Relaxed structures from a DFT study of a Si vacancy near the interface of SiO2 on 4H-SiC(1-100)

They can include metastable forms and reference structures, such as a clean host or a free molecule. Learned potentials proposed many of the starting structures, and made any amorphous part.

A periodic cell (C80H4O69Si111, charge -3, net moment 1 μB), relaxed in HSE06:
264
Lattice="12.3112 0 0 0 10.0772 0 -0.1149 0.7693 25.09" pbc="T T T"
Si 7.637 5.16 0.227
Si 4.541 5.298 0.194
C 7.78 7.057 0.214
C 4.617 7.204 0.169
H 3.062 10.037 0.213
Si 1.479 5.298 0.344
C 1.508 7.189 0.263
Si 10.754 5.13 0.372
C 10.764 7.001 0.384
C 9.173 4.535 1.135
C 6.058 4.597 1.052
Si 6.205 7.777 1.087
C 6.061 9.608 1.101
C 9.31 9.578 1.095
Si 12.28 2.633 1.192
Si 6.142 2.685 1.176
Si 3.039 2.782 1.152
C -0.001 4.524 1.196
C 3.039 4.681 1.194
Si 3.078 7.775 1.154
Si 9.231 7.804 1.204
Si 12.276 7.771 1.194
C 3.061 9.638 1.236
C 12.259 9.646 1.215
Si 9.127 2.656 1.258
C 4.552 2.108 2.019
Si 1.505 0.192 2.052
Si 4.633 0.215 2.052
Si 10.659 0.155 2.074
C 1.534 2.087 2.051
C 10.736 2.065 2.085
C 7.602 2.212 2.064
Si 6.131 5.214 2.881
Si 9.17 5.211 2.917
C 3.062 7.136 2.938
C 6.156 7.109 2.875
Si 12.278 5.196 2.957
Si 3.055 5.25 2.958
C 9.209 7.099 2.956
C 12.29 7.097 2.956
Si 1.514 2.699 3.823
Si 4.589 2.7 3.8
Si 7.642 2.669 3.771
Si 10.723 2.682 3.827
C 4.59 4.596 3.815
C 7.648 4.595 3.834
C 10.728 4.579 3.825
Si 1.514 7.748 3.822
Si 10.731 7.735 3.827
Si 4.626 7.759 3.783
Si 7.675 7.793 3.812
C 1.503 9.633 3.839
C 4.599 9.638 3.829
C 1.515 4.593 3.852
C 10.732 9.611 3.86
C 7.658 9.568 3.976
Si 3.058 0.18 4.696
Si 6.178 0.168 4.677
Si 9.149 0.157 4.684
Si 12.262 0.176 4.707
C 3.046 2.078 4.71
C 6.109 2.071 4.701
C 9.194 2.067 4.718
C 12.28 2.076 4.717
Si 1.506 5.223 5.612
Si 4.597 5.224 5.577
Si 7.661 5.224 5.582
Si 10.729 5.218 5.585
C 1.512 7.117 5.618
C 4.602 7.12 5.584
C 7.67 7.091 5.617
C 10.745 7.108 5.618
Si 6.124 2.691 6.438
Si 3.044 2.7 6.463
Si 9.204 2.689 6.463
Si 12.27 2.699 6.472
C 3.053 4.593 6.501
C 6.117 4.58 6.475
C 9.208 4.58 6.491
C 12.267 4.591 6.502
Si 3.064 7.74 6.472
Si 9.197 7.75 6.476
Si 12.273 7.739 6.489
Si 6.147 7.753 6.462
C 3.043 9.627 6.491
C 6.11 9.634 6.511
C 9.229 9.632 6.524
C 12.28 9.625 6.504
C 4.584 2.073 7.334
Si 7.671 10.251 7.346
C 1.494 2.075 7.361
C 7.662 2.071 7.353
C 10.75 2.082 7.4
Si 1.502 10.257 7.361
Si 4.589 10.254 7.351
Si 10.746 10.259 7.386
Si 6.122 5.222 8.218
Si 9.207 5.224 8.244
Si 3.053 5.22 8.27
Si 12.257 5.221 8.268
C 3.06 7.114 8.277
C 6.141 7.112 8.254
C 9.212 7.115 8.276
C 12.272 7.114 8.293
Si 1.484 2.692 9.112
Si 4.591 2.7 9.065
Si 7.662 2.701 9.098
C 1.486 4.584 9.15
C 7.654 4.589 9.096
Si 1.51 7.74 9.141
Si 4.622 7.73 9.133
Si 7.674 7.745 9.137
C 4.586 9.612 9.136
C 7.68 9.629 9.148
Si 10.748 2.708 9.167
C 4.606 4.59 9.171
C 10.725 4.6 9.214
Si 10.727 7.746 9.172
C 1.498 9.626 9.16
C 10.761 9.634 9.187
C 3.049 2.042 9.91
C 6.107 2.065 9.953
C 9.193 2.075 10.016
Si 3.055 10.223 10
Si 6.128 10.258 9.977
Si 9.215 10.269 10.03
C -0.016 2.094 10.108
Si -0.025 10.266 10.076
Si 7.648 5.231 10.826
Si 1.478 5.232 10.902
C 1.515 7.122 10.933
C 4.663 7.11 10.934
C 7.679 7.13 10.939
Si 4.646 5.217 10.963
Si 10.712 5.253 11.003
C 10.709 7.146 10.996
Si 3.031 2.696 11.593
Si 6.068 2.673 11.689
C 3.029 4.583 11.736
Si 9.205 2.683 11.773
C 6.205 4.545 11.847
C 9.116 4.562 11.777
Si 3.107 7.692 11.764
Si -0.034 7.757 11.801
Si 6.175 7.803 11.821
C 3.07 9.565 11.796
C 6.136 9.677 11.757
C 9.22 9.694 11.836
Si -0.017 2.747 11.906
C -0.051 4.644 11.924
Si 9.172 7.817 11.862
C -0.019 9.621 11.889
C 1.612 2.05 12.646
C 4.513 2.092 12.581
C 7.6 2.122 12.625
Si 4.59 10.278 12.635
C 10.732 2.086 12.705
Si 1.568 10.222 12.678
Si 7.647 10.333 12.653
Si 10.759 10.291 12.779
O 8.694 4.938 13.136
O 3.271 6.921 13.226
O 12.234 7.097 13.31
Si 2.979 5.332 13.428
Si 7.151 4.441 13.493
O 6.384 7.513 13.462
O 8.972 7.572 13.505
Si 0.079 5.501 13.599
H 10.664 2.478 13.727
O 2.118 2.522 13.931
O 7.315 2.834 13.867
H 4.629 9.839 14.046
Si 3.756 2.781 14.101
O 1.558 5.244 14.184
O 1.728 9.734 14.223
O 7.611 9.738 14.178
O 3.988 4.405 14.316
Si 7.659 8.112 14.321
O 10.823 9.845 14.368
O 6.628 5.113 14.836
O 11.399 5.091 14.814
O 4.184 2.099 15.48
O 2.797 7.756 15.744
Si 1.768 9.015 15.658
O 7.663 7.844 15.92
Si 11.191 9.428 15.888
O 0.244 8.543 15.965
Si 11.348 4.684 16.374
Si 6.111 5.169 16.356
O 5.082 6.422 16.448
O 11.035 3.099 16.461
O 9.967 8.687 16.609
O 2.296 10.105 16.749
O 11.52 0.629 16.803
Si 3.996 7.54 16.826
Si 4.197 2.851 16.908
O 5.484 3.8 16.948
O 2.958 3.864 17.12
O 10.135 5.445 17.098
O 4.637 9.038 17.074
O 0.456 4.928 17.154
O 7.433 5.274 17.226
Si 8.513 8.363 17.238
Si 11.706 2.041 17.485
O 0.946 2.428 17.717
Si 3.606 10.156 17.713
O 4.195 1.578 17.915
Si 1.537 3.93 17.866
Si 8.796 5.528 18.006
O 7.794 9.642 17.975
O 3.269 7.125 18.213
O 8.676 7.138 18.322
O 11.049 2.158 18.939
O 8.863 4.355 19.132
O 3.214 9.608 19.181
O 1.812 4.333 19.396
Si 8.023 10.202 19.527
Si 3.354 8.029 19.565
O 9.594 9.795 19.645
O 7.886 1.79 19.787
O 4.836 7.781 20.126
Si 8.541 3.262 20.332
O 2.089 7.633 20.448
O 11.713 8.187 20.371
O 7.006 9.315 20.469
Si 11.279 2.18 20.551
Si 10.674 9.385 20.785
Si 1.214 4.361 20.91
O 11.538 0.661 21.035
O 0.191 3.113 21.015
O 9.901 2.819 21.083
O 0.411 5.768 21.054
Si 0.631 7.377 21.102
Si 6.103 8.071 21.1
O 6.921 6.679 21.251
O 7.77 4.207 21.419
O 2.435 4.162 21.969
O 9.675 8.967 21.957
Si 7.798 5.663 22.198
O 9.236 6.443 22.331
O 5.444 8.352 22.521
O 0.671 7.927 22.59
Si 9.367 7.893 23.107
O 2.953 9.023 23.15
Si 2.744 4.525 23.537
O 7.323 5.466 23.726
Si 1.43 8.825 23.697
Si 4.494 8.98 23.664
O 0.766 10.317 23.701
O 5.033 10.522 23.724
O 10.522 0.948 23.826
O 4.087 5.437 23.762
O 7.68 0.922 23.856
O 1.454 5.436 23.921
O 7.974 8.202 23.9
H 10.713 5.468 24.052
O 10.645 8.108 24.062
Si 11.962 1.047 24.59
Si 6.239 1.15 24.601
O 2.855 3.272 24.584
Si 9.098 1.186 24.667
O -0.064 2.66 24.795
O 5.954 2.749 24.758
O 9.114 2.825 24.831

A periodic cell (C80H4O69Si111, charge -4), relaxed in HSE06:
264
Lattice="12.3112 0 0 0 10.0772 0 -0.1149 0.7693 25.09" pbc="T T T"
Si 7.629 5.172 0.235
Si 4.541 5.295 0.189
C 7.763 7.067 0.216
C 4.601 7.183 0.157
H 3.048 10.032 0.22
Si 1.48 5.297 0.343
C 1.498 7.186 0.263
Si 10.751 5.139 0.375
C 10.758 7.007 0.388
C 6.057 4.586 1.05
C 9.174 4.545 1.133
Si 3.079 7.776 1.146
Si 6.18 7.843 1.077
C 6.059 9.61 1.107
C 9.329 9.587 1.105
Si 12.28 2.634 1.195
Si 6.148 2.659 1.172
Si 3.045 2.77 1.157
C -0.002 4.526 1.195
C 3.036 4.671 1.192
Si 9.217 7.82 1.201
Si 12.271 7.777 1.195
C 3.037 9.634 1.245
C 12.256 9.649 1.223
Si 9.129 2.666 1.263
Si 4.667 0.177 2.001
C 4.553 2.093 2.016
Si 1.503 0.189 2.05
Si 10.661 0.159 2.076
C 1.532 2.086 2.054
C 10.741 2.071 2.091
C 7.618 2.236 2.075
Si 6.13 5.218 2.873
Si 9.166 5.217 2.915
C 3.061 7.133 2.937
C 6.153 7.11 2.871
Si 3.058 5.248 2.952
Si 12.278 5.199 2.955
C 9.208 7.104 2.956
C 12.288 7.098 2.959
Si 1.516 2.698 3.821
Si 4.592 2.69 3.785
Si 7.648 2.676 3.769
Si 10.724 2.686 3.827
C 4.59 4.59 3.813
C 7.648 4.603 3.841
C 10.729 4.583 3.827
Si 1.516 7.749 3.817
Si 10.729 7.74 3.823
Si 4.63 7.762 3.773
Si 7.669 7.801 3.8
C 1.502 9.633 3.845
C 4.601 9.634 3.822
C 1.515 4.592 3.853
C 10.738 9.615 3.868
C 7.674 9.569 4.005
Si 3.067 0.176 4.683
Si 6.179 0.169 4.657
Si 9.156 0.163 4.687
Si 12.266 0.177 4.707
C 3.047 2.075 4.71
C 6.112 2.073 4.7
C 9.2 2.072 4.726
C 12.283 2.077 4.722
Si 1.507 5.224 5.608
Si 4.599 5.224 5.569
Si 7.661 5.231 5.58
Si 10.729 5.222 5.582
C 1.513 7.117 5.621
C 4.602 7.118 5.586
C 7.671 7.096 5.621
C 10.745 7.111 5.621
Si 6.126 2.691 6.43
Si 3.047 2.699 6.457
Si 9.206 2.693 6.463
Si 12.273 2.701 6.471
C 3.054 4.592 6.501
C 6.117 4.58 6.476
C 9.209 4.583 6.494
C 12.268 4.593 6.504
Si 3.067 7.742 6.467
Si 12.274 7.742 6.486
Si 6.147 7.757 6.456
Si 9.197 7.755 6.473
C -0.028 9.627 6.51
C 3.045 9.628 6.492
C 6.11 9.636 6.512
C 9.238 9.635 6.536
C 4.585 2.074 7.335
Si 4.591 10.254 7.346
Si 7.672 10.252 7.339
C 1.496 2.076 7.363
C 7.663 2.073 7.354
C 10.754 2.084 7.406
Si 1.507 10.258 7.358
Si 10.75 10.261 7.388
Si 6.123 5.224 8.213
Si 9.208 5.227 8.242
Si 3.055 5.221 8.265
Si 12.258 5.223 8.265
C -0.038 7.116 8.296
C 3.061 7.115 8.28
C 6.142 7.113 8.256
C 9.213 7.118 8.28
Si 1.486 2.693 9.11
Si 4.593 2.701 9.06
Si 7.663 2.702 9.094
C 7.655 4.591 9.097
Si 1.512 7.741 9.139
Si 4.623 7.732 9.13
Si 7.675 7.747 9.134
C 4.587 9.614 9.139
Si 10.75 2.71 9.166
C 1.487 4.585 9.152
C 4.607 4.591 9.172
C 10.727 4.603 9.217
Si 10.728 7.748 9.171
C 1.5 9.627 9.164
C 7.681 9.631 9.15
C 10.765 9.636 9.195
C 3.051 2.044 9.912
C 6.109 2.066 9.954
C 9.194 2.077 10.018
Si 3.057 10.224 9.998
Si 6.129 10.259 9.974
Si 9.216 10.27 10.028
C -0.013 2.095 10.111
Si -0.022 10.267 10.077
Si 7.65 5.232 10.824
Si 1.479 5.233 10.9
C 1.516 7.124 10.936
C 4.664 7.112 10.937
C 7.68 7.132 10.942
Si 4.647 5.219 10.959
Si 10.713 5.255 11.002
C 10.71 7.148 11
Si 3.032 2.697 11.592
Si 6.069 2.674 11.687
C 3.03 4.585 11.738
Si 9.206 2.685 11.771
C 6.206 4.547 11.849
C 9.117 4.564 11.779
Si 3.108 7.693 11.764
Si -0.032 7.758 11.802
Si 6.176 7.804 11.821
C 3.071 9.566 11.8
C 6.138 9.679 11.759
C 9.221 9.696 11.838
Si -0.015 2.748 11.905
C -0.05 4.645 11.927
Si 9.173 7.818 11.862
C -0.017 9.622 11.894
C 1.613 2.052 12.647
C 4.514 2.094 12.582
C 7.601 2.123 12.626
Si 4.592 10.28 12.634
C 10.733 2.087 12.707
Si 1.569 10.224 12.678
Si 7.648 10.334 12.652
Si 10.76 10.293 12.778
O 8.694 4.939 13.139
O 3.271 6.923 13.229
O 12.237 7.098 13.313
Si 2.98 5.333 13.426
Si 7.151 4.442 13.491
O 6.385 7.516 13.465
O 8.973 7.575 13.508
Si 0.081 5.502 13.598
H 10.665 2.479 13.729
O 2.119 2.523 13.934
O 7.317 2.835 13.87
H 4.631 9.845 14.047
Si 3.757 2.783 14.1
O 1.56 5.245 14.186
O 1.727 9.741 14.227
O 7.612 9.741 14.181
O 3.988 4.407 14.319
Si 7.66 8.114 14.322
O 10.822 9.848 14.371
O 6.628 5.112 14.837
O 11.402 5.093 14.817
O 4.185 2.101 15.48
O 2.797 7.759 15.742
Si 1.767 9.018 15.659
O 7.664 7.846 15.923
Si 11.19 9.428 15.889
O 0.243 8.543 15.966
Si 11.348 4.681 16.375
Si 6.109 5.171 16.356
O 5.081 6.424 16.447
O 11.038 3.096 16.457
O 9.967 8.688 16.612
O 11.522 0.628 16.804
Si 3.994 7.542 16.826
O 2.294 10.105 16.753
Si 4.194 2.852 16.908
O 5.48 3.803 16.95
O 2.955 3.864 17.12
O 10.131 5.438 17.098
O 4.636 9.04 17.071
O 0.453 4.927 17.159
O 7.431 5.275 17.226
Si 8.513 8.362 17.244
Si 11.705 2.04 17.488
O 0.946 2.427 17.718
Si 3.605 10.155 17.716
O 4.192 1.579 17.914
Si 1.535 3.929 17.873
Si 8.793 5.522 18.011
O 7.792 9.636 17.983
O 3.263 7.128 18.208
O 8.68 7.133 18.321
O 11.045 2.16 18.938
O 8.858 4.344 19.129
O 3.215 9.606 19.182
O 1.815 4.331 19.4
Si 8.022 10.193 19.542
Si 3.359 8.025 19.568
O 9.596 9.79 19.644
O 7.885 1.783 19.79
O 4.851 7.776 20.099
Si 8.536 3.256 20.341
O 2.095 7.626 20.447
O 11.723 8.186 20.36
O 7.005 9.306 20.477
Si 11.277 2.176 20.553
Si 10.678 9.378 20.786
Si 1.215 4.36 20.918
O 11.543 0.657 21.024
O 0.188 3.114 21.006
O 0.413 5.768 21.049
O 9.9 2.814 21.082
Si 0.636 7.377 21.107
Si 6.099 8.057 21.109
O 6.928 6.669 21.236
O 7.77 4.206 21.419
O 2.431 4.152 21.972
O 9.682 8.957 21.951
Si 7.8 5.665 22.205
O 9.24 6.442 22.322
O 5.409 8.294 22.515
O 0.669 7.931 22.588
Si 9.366 7.891 23.112
O 2.942 9.031 23.146
Si 2.744 4.512 23.548
O 5.055 10.517 23.622
O 7.325 5.469 23.727
Si 1.427 8.83 23.705
Si 4.493 8.989 23.665
O 0.743 10.313 23.701
O 10.506 0.955 23.826
O 4.092 5.41 23.758
O 7.668 0.915 23.876
O 1.456 5.432 23.917
O 7.971 8.192 23.889
H 10.714 5.476 24.054
O 10.645 8.11 24.061
Si 11.942 1.045 24.598
Si 6.203 1.103 24.638
O 2.839 3.257 24.588
Si 9.074 1.192 24.683
O -0.072 2.659 24.798
O 5.945 2.729 24.759
O 9.115 2.835 24.837
